Simulation summary

| compound | case | theory | remark | ⁷¹Ga quadrupole coupling constant (C_Q) [MHz] |
|---|---|---|---|---|
| amorphous InGaZnO4 of low density (5.53 g/cm³) | Ga atom (bonded to 4 O at 1.81 to 1.93 Å), defect-free, quenched sample 3 | HSE06 on r2SCAN geometries | such values missed their lab check; a learned potential made the glass | -25.3 |